amorphous In-Zn-O with In:Zn = 5:1, In atom (neighbours O at 2.12, 2.15, 2.20, 2.21 and 2.30 Å; nearest metal In at 3.16 Å; 3.34 Å from the defect) at an O vacancy (charge +2; the missing O was bonded to 3 In; nearest metals In at 2.0 Å, In at 2.3 Å, In at 2.7 Å, In at 3.2 Å and In at 3.3 Å) by LAK ΔSCF on r2SCAN geometries (remark: not checked against measurements; a learned potential made the glass; without the cell's charged background, about 0.2 eV higher per unit of positive charge) => indium 3d core-level binding energy minus its mean value in the film without defects 0.54 eV
amorphous 3:1:2 indium-gallium-zinc oxide, In atom (with a share of the trapped electrons; neighbours O at 2.07, 2.13, 2.27 and 2.34 Å; nearest metal In at 2.97 Å; 1.72 Å from the defect) at an O vacancy (charge 0; the missing O was bonded to 4 In; nearest metals In at 1.7 Å, In at 2.1 Å, In at 2.2 Å, In at 2.4 Å and Ga at 3.4 Å) by r2SCAN ΔSCF (remark: not checked against measurements; a learned potential made the glass; includes a lasting rearrangement of the glass) => indium 3d core-level binding energy minus its mean value in the film without defects -0.66 eV
amorphous In-Ga-O with In:Ga = 3:1, nearest metal to an H on metal at interstitial H (charge -1) by LAK ΔSCF on r2SCAN geometries (remark: not checked against measurements; a learned potential made the glass; without the cell's charged background, about 0.2 eV higher per unit of positive charge; some sites aren't minima in HSE06; some sites include a lasting rearrangement of the glass; most sites probably have a lower form) => site-averaged In 3d CLS (13 In sites, site BE minus mean In BE in the defect-free film) -0.30 eV, minimum In 3d core-level binding-energy shift over 13 In sites (relative to the In mean in the defect-free film) -0.61 eV, maximum ΔE_B(In 3d) over 13 In-occupied sites, referenced to the mean for In in the defect-free film 0.10 eV, ΔE_B(In 3d) averaged over the 4 sites with a first coordination shell of 4 O and 1 H, measured from the mean In value in the film without defects -0.04 eV, ΔE_B(In 3d) averaged over the 8 sites with a first coordination shell of 5 O and 1 H, measured from the mean In value in the film without defects -0.44 eV
amorphous In-Zn-O with In:Zn = 1:1, In atom (neighbours O at 2.10, 2.16, 2.17, 2.18, 2.28 and 2.32 Å; nearest metal Zn at 3.10 Å; 3.83 Å from the defect) at interstitial H (charge +1; as a hydroxyl; nearest metals In at 2.5 Å, In at 2.6 Å, In at 2.9 Å, In at 3.2 Å and Zn at 3.2 Å) by r2SCAN ΔSCF (remark: not checked against measurements; a learned potential made the glass; includes a lasting rearrangement of the glass; without the cell's charged background, about 0.2 eV higher per unit of positive charge) => indium 3d core-level binding energy minus its mean value in the film without defects 0.15 eV